When lanthanum iron aluminum oxide (La2FeAlO6) (P4/mmm) is calculated with PBEsol, the average volume per atom is 11 A^3/atom.